- 9R-ZnS, (11-20) surface plane, t_film = 7.7 Å: PBE mean NN distance 2.291 Å, separation of the film's two opposite outermost atomic planes 6.108 Å, smallest interatomic separation 2.263 Å
- SiSSe, substitutional P on the Se site (P_Se) in a sheet, 1-in-12 replacement: PBE calculated largest energy gap near the Fermi level 0.581 eV, calculated energy gap between occupied and unoccupied states 0.000 eV
- CaCH2O3Cl (space group C2/m), neutral Cl-on-Ca antisite, 32-atom cell, from the pure elements: PBEsol E_form 10.3 eV
- Mg2SnSiN4 (space group I-4), (100) surface, 4.7 Å film: HSE06@PBE conduction band minimum below the vacuum level 3.5 eV
- HfSe2, 2D slab: LDA conduction band minimum below the vacuum level 5.3 eV
- SnGeSe4, 2D slab: PW91 conduction band minimum below the vacuum level 5.5 eV
- rhombohedral GeSb2Se2Te2 (space group R3m, #160), neutral Se-site vacancy (V_Se) (next to 3 Sb), 28 atoms per supercell, pure elements as reference: PBE (remark: doubtful: it includes the strain energy of another functional's geometry) E_form 1.3 eV
- monoclinic YSc4N5 (space group C2/m, #12), (100) surface plane, t_film = 18.8 Å: PBE mean NN distance 2.174 Å, separation of the film's two opposite outermost atomic planes 17.30 Å, smallest interatomic separation 2.016 Å
- tetragonal TiMoN (space group I-4m2, #119), substitutional C on the N site (C_N) (next to 2 Mo and 4 Ti), doped with 25% carbon and biaxially strained by +0.8% in the (001) plane: RPBE mean density of states in a window of roughly ±0.4 eV centred on EF 0.695 states/eV per atom
- cubic CaF2 (space group Fm-3m, #225), (111) surface plane, t_film = 15.7 Å: SevenNet-l3i5 (machine-learned potential) surface energy σ 0.4 J m⁻²; vs experiment: surface energy = 0.45 J/m² (single crystal, (111) face, low temperature, cleavage)
- monoclinic Al3GaO6 (space group Pm, #6): MACE-MPA-0+D3(BJ) (machine-learned potential) energy relative to the composition-weighted average of Al2O3 and Ga2O3 in their R3m forms -23.16 meV/atom
- orthorhombic BN (space group Fmm2, #42): non-SCC DFTB+LJ (tight binding) electron band mass 0.73 m_0
- η-AuSn4 (space group Ccce, #68), (001) surface plane, t_film = 9.8 Å: r2SCAN mean NN distance 2.787 Å, separation of the film's two opposite outermost atomic planes 8.821 Å, smallest interatomic separation 2.744 Å
- LiCl, film with its surfaces parallel to the (10-10) planes, thickness ≈ 14 Å: PBEsol calculated minimum direct band gap 5.687 eV
- YSc2AlN4 (space group R3m), (11-20) surface, 6.4 Å film: PBE calculated minimum direct band gap 1.459 eV
- Pt2Mo-type VNi2, (001) surface plane, t_film = 15.0 Å: PBEsol surface energy σ 3.0 J m⁻²
- orthorhombic CoNiB2 (space group Pmn21, #31), (100) surface plane, t_film = 8.9 Å: PBEsol work function 5.3 eV
- cubic CaMg3 (space group Fm-3m, #225), substitutional Cd on the Mg site (Cd_Mg) (next to 8 Mg), 1-in-24 replacement: PBEsol mean density of states in a window of roughly ±0.4 eV centred on EF 0.517 states/eV per atom
- rhombohedral InCu3O2 (space group R-3m, #166), (0001) surface plane, t_film = 13.1 Å: PBEsol mean NN distance 1.930 Å, separation of the film's two opposite outermost atomic planes 10.67 Å, smallest interatomic separation 1.820 Å
- Ta2NbN3 (space group Pmc21), neutral Nb vacancy, 24-atom cell, from the pure elements: BLYP (remark: doubtful: it includes the strain energy of another functional's geometry) E_form 3.3 eV
- trigonal AlBN2 (space group P3m1, #156), (11-20) surface plane, t_film = 7.1 Å: vdW-DF-cx (remark: doubtful: it includes the strain energy of another functional's geometry) surface energy σ 1.4 J m⁻²
- Na2LiTlTe3 (space group P4/mmm): PBE mean atomic volume 34 A^3/atom
- Co4Pd (space group Immm), (010) surface, 7.1 Å film: PW91 work function 4.4 eV
- tetragonal TiWNi2 (space group P4/mmm, #123), (110) surface plane, t_film = 3.7 Å: PBEsol mean NN distance 2.400 Å, separation of the film's two opposite outermost atomic planes 2.111 Å, smallest interatomic separation 2.347 Å